DFT results

Fe2TaVO8 (space group Amm2, no. 38) | HSE06 (remark: doubtful: it includes the strain energy of another functional's geometry) | formation energy referenced to the Cmcm phases of FeVO4 and FeTaO4 8.177 meV per atom